First-principles data

According to r²SCAN, Si substituting for Ga (2-fold site) in PdGa5 [I4/mcm] (1 in 20) has a substitution energy E_sub of 0.8 eV.